Calculated properties

Task: estimate the GGA-PBEsol result for MnZn(110) in Pm-3m (t_film = 6.2 Å).
Answer: surface energy 1.85 J/m2

Task: estimate the LAK result for a neutral Ru-on-Cu antisite in RuCuAl4 in R-3m (24-atom cell).
Answer: density of states within about 0.4 eV of the Fermi level 0.421 states/eV per atom

Task: estimate the PW91 result for Ga_Al⁰ in Ga2AlPAs2 in Imm2 (30-atom cell, μi = μi(pure element)) (remark: doubtful: it includes the strain energy of another functional's geometry).
Answer: defect formation energy 0.43 eV

Task: estimate the r²SCAN result for LaPt2Si2 in I4/mmm.
Answer: density of states within about 0.4 eV of the Fermi level 0.556 states/eV per atom

Q: What does PET-MAD-S 1.6 (machine-learned potential) give for V_Si⁰ (site 2 of 2) in dipalladium silicide (Pd2Si) in P31m (supercell size: 27 atoms, chemical potential limit: Si-rich)?
A: The defect formation energy is 2.24 eV.

Task: estimate the GGA-PBE result for the (100) surface of HfZrAl6 in I4mm (4.0 Å film).
Answer: work function 4.17 eV

Task: estimate the GGA-PBE result for PbSnO2 in Imma.
Answer: volume 20.8 Å³/atom

Task: estimate the HSEsol result for a (001) slab of magnesium monoxide (MgO) in Fm-3m (t_film = 17.0 Å).
Answer: ionization energy 6.46 eV
When MgO (Fm-3m) is measured, the ionisation energy is 6.7 eV (MIES).

Q: What does SCAN give for D022-TiGa3(100) (t_film = 3.8 Å)?
A: The density of states within about 0.2 eV of the Fermi level is 0.782 states/eV per atom.

Task: estimate the GGA-PBE result for CuPt-ordered GaAs0.5Sb0.5(11-20) in R3m (t_film = 6.2 Å).
Answer: electron affinity 4.58 eV

Task: estimate the rVV10 result for a freestanding sheet of NbSnSeS3 in Pm (1L) (remark: doubtful: it includes the strain energy of another functional's geometry).
Answer: cleavage energy 0.37 J/m2

Task: estimate the GGA-PBE result for InCu3O2(0001) in R-3m (t_film = 6.5 Å).
Answer: ionization energy 4.73 eV

Q: What does optB86b-vdW give for Ti3ZrCrN5 in Cm (remark: doubtful: it includes the strain energy of another functional's geometry)?
A: The energy of formation is -1.65 eV/atom.

Task: estimate the r²SCAN result for the (110) surface of CoCuAl2 in P4/mmm (8.2 Å film) (remark: doubtful).
Answer: work function 4.72 eV

Q: What does PET-OMat-S (machine-learned potential) give for ordered MgSn0.5Ge0.5N2 in Pc?
A: The shear modulus (Hill average) is 72.53 GPa, the Young's modulus (Hill average) is 183.1 GPa, the highest zone-centre vibration of the computed cell is 689.0 cm⁻¹, the Poisson's ratio (Hill average) is 0.262, the longitudinal speed of sound in a polycrystal is 6.951 km/s and the transverse speed of sound in a polycrystal is 3.948 km/s.

Q: What does optB86b-vdW give for a sheet of TiSnSSe3 in Cm (3 layers)?
A: The work function is 5.88 eV.

Task: estimate the LDA result for ordered In1.5Al0.5O3 in R3.
Answer: lattice constant a 5.294 Å and lattice constant c 13.93 Å

Q: What does r²SCAN give for NiCuSb2 in P-3m1?
A: The density of states within about 0.4 eV of the Fermi level is 0.365 states/eV per atom.

Q: What does GGA-PBEsol give for Fe_Al in aluminium (Al) in I4/mmm (1 out of 36)?
A: The density of states within about 0.4 eV of the Fermi level is 0.429 states/eV per atom, the spin polarisation near the Fermi level is -5.10 %, the net spin moment of the cell is 0.923 μB and the largest spin moment on one atom is 1.062 μB.

Q: What does GGA-PBE give for a neutral H interstitial in tetragonal YOCl in P4/nmm (24-atom cell, from the pure elements)?
A: The defect formation energy is 3.79 eV.

Task: estimate the r2SCAN+rVV10 result for ZnInAlS4(11-20) in R3m (t_film = 9.9 Å).
Answer: ionization energy 6.01 eV

Task: estimate the SCAN result for Ir_Ru in filled skutterudite LaRu4P12 (1 out of 8) (remark: doubtful: it includes the strain energy of another functional's geometry).
Answer: substitution energy -1.21 eV

Task: estimate the GGA-PBE result for Fe5PtNi4 in Pmmm.
Answer: longitudinal speed of sound in a polycrystal 5.562 km/s, transverse speed of sound in a polycrystal 2.960 km/s and elastic Debye temperature 431.0 K

Task: estimate the LDA result for Br substituting for S (next to 3 Cr and 1 Cu) in CuAlCr4S8 in I-4m2 (1 in 16) (remark: doubtful: the moment doesn't fit the electron count, so bands are partly filled on this k-mesh).
Answer: net spin moment of the cell 23.56 μB and largest spin moment on one atom 2.834 μB